| Compound | Symmetry | Case | Functional | Bulk modulus [GPa] |
|---|---|---|---|---|
| tetragonal Ac4Ni3O9 | #107 | - | r2SCAN meta-GGA | 140 |
| hexagonal Zr2BS | #194 | without spin polarization | r2SCAN meta-GGA | 148 |
| orthorhombic Gd2B4C | #71 | - | r2SCAN meta-GGA | 159 |
| Lu3InB | Pm-3m | - | r2SCAN meta-GGA | 70 |
| orthorhombic Rb2CeBr5 | #62 | - | r2SCAN+U | 16 |
| thortveitite-type Mn2As2O7 | - | - | r2SCAN+U | 112 |
| hexagonal Ti3Fe3BeGe2 | #189 | - | r2SCAN meta-GGA | 134 |
| LiSc2AlSn2 | Immm | - | r2SCAN meta-GGA | 68 |